Calculated properties

Within PBEsol, rhombohedral Mg2Hg3Se3Te2 in R3m, #160 (-3% biaxial strain parallel to (0001)) is found to have a volume of 29.1 Å^3/atom.